DFT results

1. ZnCo3Br8, isolated sheet: PET-OMat-S (machine-learned potential) formation energy -0.57 eV/atom
2. Ge2BiSbTe5 (Cm): PBEsol (remark: doubtful: it includes the strain energy of another functional's geometry) formation energy -0.06 eV/atom
3. chalcopyrite ZnSnAs2: r2SCAN formation energy -0.27 eV/atom [experimental value: formation enthalpy -58.6 kJ/mol]
4. LaZnPt4 (Cmmm): PBE (remark: doubtful: it includes the strain energy of another functional's geometry) formation energy -0.82 eV/atom